PBEsol run on lithium thioindate [P-3m1, no. 164] (remark: doubtful) finished: hole mass (harmonic mean over directions) = 0.590 m_e
HSE06+D3(BJ) run on Se₆Sn₂Ti [C2/m, no. 12], using the ZrSn₂Se₆ cell parameters finished: theoretical smallest direct gap = 0.758 eV